| compound | space group | system | functional | K$_0$ [GPa] | lab value |
|---|---|---|---|---|---|
| ordered AlSb$_{0.25}$As$_{0.75}$ | P$\bar{4}$3m | same cell size and shape as Ga$_4$SbAs$_3$ | GFN1-xTB (tight binding) | 36 | - |
| marcasite-type As$_2$Ru | Pnnm | - | PET-MAD-S 1.6 (machine-learned potential) | 145 | - |
| LaZn | Pm$\bar{3}$m | - | PET-OMat-S (machine-learned potential) | 44 | - |
| O$_4$SiTi | P6$_3$mc | - | SevenNet-l3i5 (machine-learned potential) | 105 | - |
| N$_2$SiZn | P3m1 | - | DFT-LDA | 198 | - |
| AgCl$_2$Na | R$\bar{3}$m | - | GGA-PBE | 31 | - |
| Cd$_4$Sc | I4/m | - | MACE-MPA-0 (machine-learned potential) | 49 | - |
| ordered Sn$_{0.25}$Si$_{0.75}$C | P$\bar{4}$3m | - | PET-MAD-S 1.6 (machine-learned potential) | 191 | - |
| In2GaN3 | P3m1 | - | GFN1-xTB (tight binding) | 83 | - |
| zinc-blende CuO | - | - | PET-MAD-S 1.6 (machine-learned potential) | 170 | - |
| W3Re | Immm | - | PET-OMat-S (machine-learned potential) | 303 | - |
| L21 Ag$_2$InTm | - | - | MACE-MPA-0 (machine-learned potential) | 77 | - |
| TiCoIrAl | Pmmm | - | MACE-MPA-0 (machine-learned potential) | 214 | - |
| Si$_5$Sn | P3m1 | - | GGA-PBEsol | 79 | - |
| GeRu | Pm$\bar{3}$m | - | GGA-PBE | 212 | - |
| HfSe$_2$ | P2$_1$/c | - | GGA-PBEsol | 58 | - |
| Ge$_4$Si$_3$Ta | P$\bar{4}$3m | - | DFT-LDA | 82 | - |
| B$_2$N$_7$Sc$_4$Y | Cm | - | PET-OMat-S (machine-learned potential) | 117 | - |
| L12 FeNi$_3$ | Pm$\bar{3}$m | - | r²SCAN | 211 | - |
| GdAuSb2 | P4/nmm | - | MACE-MPA-0 (machine-learned potential) | 71 | - |
| rhombohedral perovskite Br$_3$CsGe | - | - | MACE-MPA-0 (machine-learned potential) | 9 | - |
| BiPdY | F$\bar{4}$3m | same cell size and shape as YNiBi | GGA-PBEsol | 144 | - |
| MgSi$_8$Ta$_{11}$ | P4/m | - | PET-OMat-S (machine-learned potential) | 190 | - |
| AlAsIn$_2$P$_2$ | P3m1 | - | GGA-PBE | 61 | - |
| Sn3N4 | I-43d | - | PET-OMat-S (machine-learned potential) | 90 | Sn3N4 (γ, spinel, Fd-3m): bulk modulus = 149 GPa (equation of state) |
| ScTi3N4 | Pm-3m | - | PET-OMAD-S (machine-learned potential) | 244 | - |
| NiSi$_4$Ti$_2$W | Pm | - | PET-OMat-S (machine-learned potential) | 163 | - |
| Ag$_2$Cu$_3$Pt | Cm | - | EAM (force field) | 132 | - |
| SbScSe$_2$Te | R3m | - | PET-OMAD-S+D3(BJ) (machine-learned potential) | 44 | - |
| AgAu$_3$Cd$_3$Co | P4mm | - | PET-OMat-S (machine-learned potential) | 97 | - |
| As$_3$GaIn$_2$ | Cm | - | MACE-MPA-0 (machine-learned potential) | 54 | - |
| Fe3Pd5 | Pmm2 | - | EAM (force field) | 184 | - |